{"formula": "tetragonal Pt4Ba2Si", "sg": "No. 119", "xc": "DFT (r2SCAN)", "ρ [g/cc]": 10.30, "energy of cohesion [eV per atom]": 5.34, "Fermi-level density of states [per eV per atom]": 0.29}
{"formula": "tetragonal Al7NiVTi", "sg": "No. 139", "case": "spin-paired calculation", "xc": "DFT (r2SCAN)", "elastic shear modulus [GPa]": 97, "E [GPa]": 233}
{"formula": "cooperite (PtS)", "xc": "HSE06 with spin-orbit coupling", "calculated E_gap [eV]": 1.47, "measured": "optical gap = 0.8 eV (tetragonal, B17, polycrystal)"}
{"formula": "CoPdP", "sg": "P4/nmm", "xc": "DFT (r2SCAN)", "formation energy [eV per atom]": -0.55}
{"formula": "tetragonal YCeAs", "sg": "No. 139", "xc": "DFT (r2SCAN)", "formation energy [eV per atom]": -1.19}
{"formula": "EuTiO3Br", "sg": "C2/m", "xc": "DFT (PBEsol)", "PBEsol bandgap without the f bands for the valence state in the Hubbard-I approximation [eV]": 3.0}
{"formula": "CrGeO3(OH)", "sg": "Pm", "xc": "r²SCAN+U", "ρ [g/cc]": 5.27, "formation energy ΔE_cp relative to the most competing phases [meV per atom]": 27}
{"formula": "tetragonal Ir4BaB4", "sg": "No. 86", "xc": "DFT (PBEsol)", "ρ [g/cc]": 13.27, "Fermi-level density of states [per eV per atom]": 0.52}